{"formula": "single adsorbed molybdenum atom on (111)-oriented aluminum strained 3% in biaxial tension", "xc": "transition-state theory on r2SCAN+rVV10", "remark": "not checked against measurements; functionals disagree on its spin; the prefactor is assumed, and may be tenfold off; only a scale, as the barrier is under 3 kT", "surface exchange rate per path for the adatom at 400 °C [s⁻¹]": 5.9e+11}
{"formula": "clean (0001)-oriented α-Al2O3 surface", "case": "surface Al atom (bonded to 3 O, and to Cl of the adsorbate; 0.5 Å above the adsorbate-free surface's top heavy atom; one of 2 alike) beside reacted SiCl2 (split into Si (on O) and 2 × Cl (on Al)), coverage = 0.73/nm2", "xc": "PBEsol ΔSCF on r2SCAN+rVV10 geometries", "remark": "its lab check passed, but had no case like this; its calibration, in a metal, may not carry over; other products may be lower", "Al 2p3/2 core ionization energy (relative to the vacuum level of the surface with no adsorbate, calibrated using one experimental peak) [eV]": 78.24}
{"formula": "the reactant complex of the gas-phase abstraction Al(CH3CH(CH3)O)(CH3)2 + Br → Al(CH3C(CH3)O)(CH3)2 + HBr", "case": "doublet", "xc": "ωB97M-V//ωB97X-D3(BJ)", "remark": "not checked against measurements", "enthalpy relative to the separated reactants at 298 K [kJ mol⁻¹]": -114.9}
{"formula": "amorphous As2Se3", "case": "reaction Se-Se + HCl → Se-Cl + H-Se of one molecule with one Se-Se bond, at one 2.35 Å bond picked for a low transition state and for a low product, with the attacked Se bonded to 1 Se and 1 As, and the leaving Se to 1 Se and 1 As at an angle of 92° to the bond", "xc": "r2SCAN+rVV10", "remark": "this method missed its lab check on reaction energies; a learned potential made the glass", "ΔrE relative to the infinitely separated molecule and glass, negative if exoergic [eV]": 0.26}
{"formula": "amorphous gallium-zinc oxide (1:2 Ga:Zn)", "case": "O atom (neighbours Ga at 1.84 Å (which has 4 O), Ga at 1.88 Å (3 O), Ga at 1.92 Å (4 O); 3.19 Å from the defect) at an O vacancy holding one H (charge 0; as H on metal; the missing O was bonded to 1 Ga and 2 Zn; nearest metals Zn at 1.2 Å, Ga at 1.7 Å, Zn at 2.5 Å, Zn at 3.3 Å and Ga at 3.4 Å)", "xc": "HSE06 on r2SCAN geometries", "remark": "a learned potential made the glass; it may ionize in a larger cell; this form is never the stable one in HSE06", "spin-up minus spin-down s-electron count in the atomic PAW sphere [electrons]": 0.004, "p-electron spin moment of the atom within its PAW sphere [electrons]": 0.036}
{"formula": "second activated complex formed as HF splits the aluminum–nitrogen bond of Al(NH2)2(NH3)-NHAl(NH2)2(NH3) (a cluster mimicking AlN) in aqueous solution", "case": "3 further explicit waters, etchant at 1 mol/L, a path on which the metal first binds the new group; at this point: Al-N breaks", "xc": "ωB97M-V/SMD//B3LYP-D4", "Wiberg bond index of the Al–N bond to the leaving group": 0.14, "q_IAO(central Al) [e]": 1.42, "IAO partial charge of the leaving nitrogen atom [e]": -1.04}
{"formula": "amorphous gallium-zinc oxide (2:1 Ga:Zn)", "case": "Ga atom (bonded to 4 O; 3.98 Å from the defect) at interstitial H (charge -1; as a hydroxyl; nearest metals Ga at 2.4 Å, Ga at 2.4 Å, Ga at 2.6 Å, Ga at 2.9 Å and Ga at 3.0 Å)", "xc": "r2SCAN", "remark": "such values missed their lab check; a learned potential made the glass; metals trap two of the electrons; includes a lasting rearrangement of the glass", "⁷¹Ga quadrupole coupling constant (C_Q) [MHz]": -15.6, "EFG asymmetry parameter η": 0.71}
{"formula": "amorphous indium-gallium oxide (1:1 In:Ga)", "case": "O atom (bonded to 2 In and 2 Ga; to 1 In and 2 Ga without the defect; 3.56 Å from the defect) at an O vacancy holding one H (charge -1; as H on metal; the missing O was bonded to 3 In and 1 Ga; nearest metals Ga at 1.9 Å, In at 2.4 Å, In at 2.6 Å, In at 2.7 Å and In at 3.1 Å)", "xc": "HSE06 on r2SCAN geometries", "remark": "such values missed their lab check; a learned potential made the glass; it may ionize in a larger cell; metals trap two of the electrons, and in HSE06 such forms are almost never as stable as charge +1; includes a lasting rearrangement of the glass", "C_Q(¹⁷O) [MHz]": -3.92}
{"formula": "low-density a-InGaZnO4 (ρ = 5.24 g/cm³)", "case": "Zn atom (bonded to 5 O; to 4 O without the defect; 3.97 Å from the defect) at an O vacancy with one H 3.1 Å away (charge -1; as H on metal; the missing O was bonded to 1 In, 2 Ga and 1 Zn; the metals nearest to the vacant site are Zn at 1.6 Å, In at 2.0 Å, Ga at 2.3 Å, In at 3.2 Å and Ga at 3.4 Å)", "xc": "HSE06 on r2SCAN geometries", "remark": "such values missed their lab check; a learned potential made the glass; it may ionize in a larger cell; metals trap two of the electrons, and in HSE06 such forms are almost never as stable as charge +1", "⁶⁷Zn C_Q [MHz]": 15.2}
{"formula": "the reaction Hf(CH3)2Cp2* + H* → Hf(CH3)Cp2* + CH4* on Si-terminated HfSi(210) (axes b < c < a)", "xc": "harmonic transition-state theory on optB88-vdW//rev-vdW-DF2", "remark": "the same calculation in rev-vdW-DF2 missed its lab check on barriers; the saddle is only one stage's, and another may be higher; DFT didn't follow the whole path", "log10 of the forward rate coefficient in s⁻¹ per surface site at 200 °C, for unit coverages of the reactants": -3.4, "log10 of the forward rate coefficient in s⁻¹ per surface site at 300 °C, for unit coverages of the reactants": -0.5, "log10 of the forward rate coefficient in s⁻¹ per surface site at 400 °C, for unit coverages of the reactants": 1.6, "log10 of the backward rate constant in site⁻¹ s⁻¹ at 300 °C and unit coverages": -7.3}
{"formula": "gas-phase protolysis Rh(MeCp)(chd) + HBr → Rh(chd)Br + MeCpH", "case": "MeCpH: 1-methylcyclopentadiene, chd: 1,3-cyclohexadiene", "xc": "r2SCAN-D4//ωB97X-D3(BJ)", "remark": "the same calculation in ωB97M-V missed its lab check on transition metals' reaction enthalpies", "enthalpy change from reactants to products at 298 K [kJ mol⁻¹]": 65.4}
{"formula": "NH2 adsorbed on GaN(10-10), with one NH2 on each top Ga and one H on each top N", "case": "coverage 1.01 × 10¹⁴ cm⁻², molecular state", "xc": "RPBE-D3//r2SCAN+rVV10", "remark": "not checked against measurements", "adsorption energy (negative if bound) [eV]": -0.45}
{"formula": "Si(110), with one H on each top Si atom", "case": "etch step (*Si)(*SiH)SiI2 + I2(g) → (*Si)SiI3 + *SiHI (I2 breaking the Si-Si chain bond; once the site has reacted with 1 HI), 1.25 nm² cell", "xc": "RPBE//r2SCAN+rVV10", "remark": "not checked against measurements; other bonds change too", "ΔE_rxn from isolated reactants to product [eV]": -2.55}
{"formula": "oxygen interstitial close to the amorphous Al2O3/amorphous SiO2 interface", "case": "3.4 Å deep in a-Al2O3 from interface 1, 1 O + 1 Si bonded in charge state +1, 2 Si bonded in charge state -2", "xc": "HISS", "remark": "one site in one model; includes a wider rearrangement of the stack; the defect moves or rebonds away from this site; not converged with the cell's size; an unsure charge correction; its depth differs with its charge; the same calculation in HSE06 missed its lab check", "effective correlation energy U_eff at charge state -1 [eV]": -2.67}
{"formula": "H-covered 2×1 reconstruction of diamond(001)", "case": "reaction H* + H* → H2(g) (recombinative desorption) at the two atoms of one dimer (C-H and C-H), A = 1.01 nm² per surface cell", "xc": "ωB97M-V//r2SCAN+rVV10", "remark": "r2SCAN+rVV10 missed its lab check on barriers; a spin crossing wasn't calculated; its electronic state is in doubt; the saddle may be that of another motion", "energy barrier from a local minimum to a saddle point, largest along the path [eV]": 5.04, "back-reaction barrier (largest minimum-to-saddle climb) [eV]": 1.18}
{"formula": "cubic CaF2", "sg": "Fm-3m, #225", "case": "lanthanum dopant on a calcium site (La_Ca), total magnetic moment 1 μB for q = 0 and 0 μB for q = -1, metastable configuration at q = 0", "xc": "r2SCAN", "remark": "this method missed its lab check", "(0/-) acceptor level above the valence band [eV]": 7.31, "(0/-) acceptor level below the conduction band [eV]": 0.73}